Computed values

We ran r2SCAN on HSE06 geometries on Se on C's site in 4H-SiC (space group P63mc) (4H polytype, charge +1, spin 1/2, on the hexagonal site of C, about Cs symmetry, nucleus: Si with 4 C at 1.88 to 1.90 Å, 2.68 Å from the atom with the most spin) and found that its local spin population from Voronoi analysis is 0.056 electrons.
When the reaction Si-CH3 + H2S → Si-SH + CH4 of one molecule with one Si-CH3 bond in non-crystalline SiC hydrogenated to 42 at.% H (cell formula Si40C44H60) (d(Si–C) = 1.89 Å, bond selected for a low-lying product, attacked Si 4-fold coordinated by C, leaving C bonded to 3 H and 1 Si, angles 104°, 109°, 122° to the bond) is calculated with r2SCAN+rVV10 (remark: the glass is a bond-switching model; the highest of 2 saddles), the transition-state ΔZPE with respect to the free molecule and the bare glass is -0.02 eV.
We ran r2SCAN+rVV10 on the band of the O-H stretch of hydrogen-bonded OH bonded to Si (the lower in wavenumber of 2 such; one mode per cell) at the reacting site after the step Sn-O-H* + HfCl4 → Sn-O-HfCl3* + HCl (earlier: SnCl4 binds at O-H and loses Cl as HCl, then H2O replaces the grafted group's Cl with OH, releasing HCl (three times)) on hydroxylated (101) face of α-cristobalite SiO2 with 4.9 OH nm⁻² present as single silanols (simulation cell of 1.6 nm²) (remark: such values missed their lab check in r2SCAN+rVV10; the product may have lower forms; rough for a hydrogen-bonded group) and found that its anharmonic frequency (Morse estimate) is 3361 1/cm.
We ran RPBE//rev-vdW-DF2 on TaCl5 adsorbed on Al-terminated Al3Ta(110) precovered with 5.0 C2H5 per nm² (1.4 nm² cell) (remark: the same calculation in rev-vdW-DF2 missed its lab check on clean surfaces) and found that its Ead (negative = bound) is 0.30 eV.
We ran dielectric-dependent range-separated hybrid r2SCAN on gallium atom replacing molybdenum in a free-standing 2H-MoSe2 monolayer (remark: such values missed their lab check) and found that its (2−/−) level relative to the valence band maximum is 2.16 eV, its (2−/−) level's depth below the conduction band minimum is 0.27 eV and its CTL (-1/-2) w.r.t. vacuum is -3.82 eV.
When the reaction SiH2I2* → SiHI2* + H* on Si-terminated MnP-type RhSi(011) (axes b < a < c) precovered with 4.4 PF3 per nm² (A = 1.58 nm²) is calculated with RPBE//rev-vdW-DF2 (remark: not checked against measurements), the reaction energy E_rxn, non-interacting separate adsorbates is 1.21 eV.
When the O_i defect in Mg1 O1 (spin-polarized, total moment 1 μB at charge state +1 and 0 μB at charge state 0) is calculated with HISS + one-dimensional multiphonon theory with HSE06 coupling (remark: the carrier changes its orbital on the way; from an extrapolated curve; other routes probably dominate; such values missed their lab check badly, and real capture can be far faster), the direct NMP hole capture cross section, 300 K, charge state 0 is 1.4e-17 cm².
When the etch reaction InF3(s) + CH3SH(g) → InF2(SCH3)(g) + HF(g) of InF3(s) (space group R-3c) is calculated with RPBE//r2SCAN+rVV10 (remark: only r2SCAN+rVV10 has a lab check's verdict), the overall reaction energy per atom removed is 1.49 eV.